DFT results

With PET-OMat-S (machine-learned potential), we obtain for Cd2Si2AsSb3 (C2) a shear modulus (Hill average) of 23.04 GPa, a Young's modulus (Hill average) of 59.09 GPa, a highest zone-centre vibration of the computed cell of 334.3 cm⁻¹, a Poisson's ratio (Hill average) of 0.282, a longitudinal speed of sound in a polycrystal of 3.873 km/s and a transverse speed of sound in a polycrystal of 2.134 km/s.
Calculations on SnNb2GaSb2 (P-4m2) with mBEEF yield a density of states within about 0.2 eV of the Fermi level of 0.393 states/eV per atom.
With r2SCAN+SOC, we obtain for TaCuSi2 (P4/nmm) (same cell size and shape as HfCuSi2) a density of states within about 0.2 eV of the Fermi level of 0.222 states/eV per atom.
Calculations on Cu2ZnGeSe3Te (Cm) with PET-MAD-S 1.6 (machine-learned potential) yield a volume of 23 Å³/atom.
With AM05, we obtain for Fe2Cu3 (I4/mmm) (remark: doubtful: it includes the strain energy of another functional's geometry) a formation energy of 0.1 eV/atom.
Calculations on Ag2Ga2STe3 (C2) (at 1.5 GPa) with LDA yield a lowest optical phonon at the zone centre (negative if imaginary) of 22.55 cm⁻¹.
Calculations on Ga2AlAs3 (C222_1) with PBEsol yield an electron effective mass of 0.06 m_e.
With SevenNet-0 (machine-learned potential), we obtain for Ca2AlTaO6 (Fm-3m) a bulk modulus of 177 GPa.
With PET-OMat-S (machine-learned potential), we obtain for SnCGeSi5 (Pmm2) a longitudinal speed of sound in a polycrystal of 6.289 km/s, a transverse speed of sound in a polycrystal of 3.633 km/s and an elastic Debye temperature of 446.9 K.
Calculations on ScY2AlN4 (P2/m) with HSE06 yield a computed smallest direct gap of 1.286 eV.
With HSE06, we obtain for YLuNi2Sb2 (P-4m2) (remark: doubtful: it includes the strain energy of another functional's geometry) an energy of mixing from YNiSb and LuNiSb in the F-43m structure of 1.889 meV/atom.
With PBEsol, we obtain for CaMg2CdO4 (Cmmm) (biaxially strained by +3% in the (001) plane, cell otherwise fixed) an energy relative to the unstrained cell of 19.95 meV/atom and a mean in-plane stress, positive in tension of 8.604 GPa.